{"formula": "Al(C₂H₅)₂F(ads) → Al(C₂H₅)F(ads) + C₂H₅(ads) on NiAl(100) with Al termination", "xc": "harmonic transition-state theory on r2SCAN+rVV10//rev-vdW-DF2", "remark": "the same calculation in rev-vdW-DF2 missed its lab check on barriers; no saddle, as the path falls straight to the products", "base-10 logarithm of the forward reaction rate constant in s⁻¹ at 200 °C": 12.4, "base-10 logarithm of the forward reaction rate constant in s⁻¹ at 300 °C": 12.5, "base-10 logarithm of the forward reaction rate constant in s⁻¹ at 400 °C": 12.5, "log10 of the reverse rate coefficient in s⁻¹ per surface site at 300 °C, for unit coverages of the reacting species": 7.3, "log10 of the reactive sticking probability at 300 °C": 0.0}
{"formula": "elementary step SiH₃N(CH₃)₂* → SiH₂N(CH₃)₂* + H* on the Si termination of TaSi₂(101̄2) at 15.7 nm⁻² F precoverage", "case": "slab cell with a surface area of 1.53 nm²", "xc": "harmonic transition-state theory on rev-vdW-DF2", "remark": "this method missed its lab check on clean surfaces' barriers; the surface itself rearranges; the layer rearranges into a lower form than its reference; it may split as it lands; the layer has a lower arrangement that the search missed; the barrier may be too high, as the path starts above the reactants' lowest state; counts from the reactant's rearranged layer; the top may be too high, as its layer is in a higher form than the reactant's; the search may have missed a lower arrangement of the layer; may include a further rebuilding of the surface; may be too fast, as any rise to the separated fragments isn't counted", "base-10 logarithm of the forward reaction rate constant in s⁻¹ at 200 °C": 3.5, "base-10 logarithm of the forward reaction rate constant in s⁻¹ at 300 °C": 5.1, "base-10 logarithm of the forward reaction rate constant in s⁻¹ at 400 °C": 6.2}